First-principles data

- ordered RhGa0.8Al0.2 (space group P4/mmm): DFT (r2SCAN) states at the Fermi level per eV per atom of its element (Rh 4d) 0.35, states at the Fermi level per eV per atom of its element (Ga 4s) 0.046, states at the Fermi level per eV per atom of its element (Ga 4p) 0.13, states at the Fermi level per eV per atom of its element (Al 3p) 0.12